Computed values

## splitting of surface-bound MoOCl4 into adsorbed MoOCl3 and one chlorine adatom on the silicon-terminated (110) face of Mo3Si precovered with 14.8 hydrogen atoms per square nanometer, slab cell with a surface area of 1.35 nm²
rev-vdW-DF2 results
remark: this method missed its lab check on clean surfaces' barriers; the layer rearranges into a higher form than its reference, and a lower one may exist; it may split as it lands; the saddle has no imaginary mode on a rigid slab
transition-state energy relative to the adsorbed reactant: 0.15 eV

## elementary step CH3CHCHC* + * → CH3CCHC* + H* on Ni2Al3(10-11) with Al termination
rev-vdW-DF2 results
remark: this method missed its lab check
transition-state energy relative to the adsorbed reactant: 0.98 eV

## (0001)-oriented α-Al2O3 with its surface hydroxylated to 15.3 bridging OH per nm², C atom (in a molecule with no bond to the surface; bonded to 2 H, O and C) of intact adsorbed BuOH, surface coverage 0.73 nm⁻²
PBEsol ΔSCF on r2SCAN+rVV10 geometries results
binding energy Eb of the carbon 1s level with respect to the vacuum level of the surface without adsorbates (calibrated to one measured line): 291.01 eV

## shorted capacitor of wurtzite Al0.67Sc0.33N (0001) on Pt(111) and under Nb-ended NbN(111), 8 cation planes thick, ordered alloy with zigzag chains of the rarer cation, fcc Pt and rock-salt NbN strained to fit the film, abrupt single-domain model, polarized away from the top interface, planes counted from the interface that the polarization points away from
r2SCAN+rVV10 results
remark: not checked against measurements; the top electrode is strained by up to 5.0%
layer-resolved out-of-plane cation–anion polar shift (cation layer 1): 0.52 angstrom
layer-resolved out-of-plane cation–anion polar shift (cation layer 2): 0.53 angstrom
layer-resolved out-of-plane cation–anion polar shift (cation layer 3): 0.53 angstrom
layer-resolved out-of-plane cation–anion polar shift (cation layer 4): 0.53 angstrom
layer-resolved out-of-plane cation–anion polar shift (cation layer 5): 0.53 angstrom
layer-resolved out-of-plane cation–anion polar shift (cation layer 6): 0.53 angstrom